{"formula": "wurtzite BeSe", "xc": "DFT-PBEsol", "volumetric mass density [g/cm³]": 4.314, "avg. NN distance rNN [angstrom]": 2.221, "lattice parameter a [angstrom]": 3.619, "cell length c [angstrom]": 5.971, "smallest separation between any beryllium atom and another atom [angstrom]": 2.221, "measured": "BeSe (sphalerite, F-43m): density 4.315 g/cm³"}
{"formula": "Cs2InScBr6", "sg": "No. 225", "xc": "DFT-PBEsol", "volumetric mass density [g/cm³]": 4.065, "avg. NN distance rNN [angstrom]": 2.953, "lattice parameter a [angstrom]": 11.39, "mean bond length between the Sc site and its 6 nearest neighbours [angstrom]": 2.628}
{"formula": "Co", "sg": "No. 227", "xc": "DFT-PBEsol", "volumetric mass density [g/cm³]": 8.910, "avg. NN distance rNN [angstrom]": 2.397, "lattice parameter a [angstrom]": 6.412, "smallest separation between any cobalt atom and another atom [angstrom]": 2.267, "measured": "Co (ε, hexagonal, P63/mmc): density 8.85 g/cm³"}
{"formula": "Ti2AlSn", "sg": "P63/mmc", "xc": "DFT-PBEsol", "volumetric mass density [g/cm³]": 5.580, "avg. NN distance rNN [angstrom]": 2.853, "lattice parameter a [angstrom]": 3.014, "cell length c [angstrom]": 18.26, "mean bond length between the Al site and its 6 nearest neighbours [angstrom]": 2.835}
{"formula": "Ba2LaIrO6", "sg": "No. 225", "xc": "DFT-PBE", "volumetric mass density [g/cm³]": 7.206, "avg. NN distance rNN [angstrom]": 2.233, "lattice parameter a [angstrom]": 8.648, "mean bond length between the La site and its 6 nearest neighbours [angstrom]": 2.344}
{"formula": "Hg6PAs", "sg": "P-6m2", "xc": "DFT-PBE", "volumetric mass density [g/cm³]": 10.75, "avg. NN distance rNN [angstrom]": 2.944, "lattice parameter a [angstrom]": 4.843, "cell length c [angstrom]": 9.956, "mean distance between the Hg site and its first-shell neighbors [angstrom]": 3.226}
{"formula": "Y6PbSn", "sg": "No. 123", "xc": "DFT-PBE", "volumetric mass density [g/cm³]": 6.226, "avg. NN distance rNN [angstrom]": 3.414, "lattice parameter a [angstrom]": 4.859, "cell length c [angstrom]": 9.708, "mean bond length between the Y site and its 12 nearest neighbours [angstrom]": 3.435}
{"formula": "YAlO3", "sg": "No. 167", "xc": "DFT-PBE", "volumetric mass density [g/cm³]": 5.236, "avg. NN distance rNN [angstrom]": 1.978, "lattice parameter a [angstrom]": 5.311, "cell length c [angstrom]": 12.77, "mean bond length between the Al site and its 6 nearest neighbours [angstrom]": 1.911, "measured": "YAlO3 (perovskite, Pnma): density 5.35 g/cm³ (from unit-cell volume)"}
{"formula": "Pd2Ge", "sg": "P63/mmc", "xc": "DFT-PBE", "volumetric mass density [g/cm³]": 10.30, "avg. NN distance rNN [angstrom]": 2.612, "lattice parameter a [angstrom]": 4.319, "cell length c [angstrom]": 5.696, "mean distance between the Pd site and its first-shell neighbors [angstrom]": 2.822, "measured": "Pd2Ge (Fe2P type, P-62m): density 10.69 g/cm³ (X-ray density)"}
{"formula": "WHfSe4", "sg": "No. 31", "xc": "rev-vdW-DF2", "volumetric mass density [g/cm³]": 8.389, "avg. NN distance rNN [angstrom]": 2.591, "lattice parameter a [angstrom]": 3.502, "b [angstrom]": 6.074, "cell length c [angstrom]": 12.62, "mean bond length between the Hf site and its 6 nearest neighbours [angstrom]": 2.645}
{"formula": "In5P2As2Sb", "sg": "No. 119", "xc": "DFT-PBEsol", "volumetric mass density [g/cm³]": 5.343, "avg. NN distance rNN [angstrom]": 2.619, "lattice parameter a [angstrom]": 4.319, "cell length c [angstrom]": 30.25, "mean bond length between the In site and its 4 nearest neighbours [angstrom]": 2.638}
{"formula": "Ge5S2SeTe2", "sg": "I4mm", "xc": "DFT-PBE", "volumetric mass density [g/cm³]": 5.173, "avg. NN distance rNN [angstrom]": 2.614, "lattice parameter a [angstrom]": 4.068, "cell length c [angstrom]": 29.55, "mean distance between the Ge site and its first-shell neighbors [angstrom]": 2.867}
{"formula": "ZrIrSi2", "sg": "Pmc21", "xc": "DFT-PBEsol", "volumetric mass density [g/cm³]": 8.922, "avg. NN distance rNN [angstrom]": 2.521, "lattice parameter a [angstrom]": 4.460, "b [angstrom]": 4.847, "cell length c [angstrom]": 5.847, "mean bond length between the Zr site and its 7 nearest neighbours [angstrom]": 2.825}
{"formula": "Cr2Au", "sg": "No. 139", "xc": "DFT-PBEsol", "remark": "doubtful", "volumetric mass density [g/cm³]": 12.51, "avg. NN distance rNN [angstrom]": 2.470, "lattice parameter a [angstrom]": 2.974, "cell length c [angstrom]": 9.032, "mean bond length between the Au site and its 14 nearest neighbours [angstrom]": 2.808}
{"formula": "Pt2BeAg", "sg": "Fm-3m", "xc": "DFT-PBEsol", "volumetric mass density [g/cm³]": 15.11, "avg. NN distance rNN [angstrom]": 2.626, "lattice parameter a [angstrom]": 6.063, "mean bond length between the Ag site and its 8 nearest neighbours [angstrom]": 2.626}
{"formula": "GeS", "sg": "No. 63", "xc": "rev-vdW-DF2", "volumetric mass density [g/cm³]": 4.308, "avg. NN distance rNN [angstrom]": 2.387, "lattice parameter a [angstrom]": 3.867, "b [angstrom]": 10.80, "cell length c [angstrom]": 3.866, "smallest separation between any germanium atom and another atom [angstrom]": 2.387, "measured": "GeS (amorphous): density 3.31 g/cm³ (red-brown form, specific gravity)"}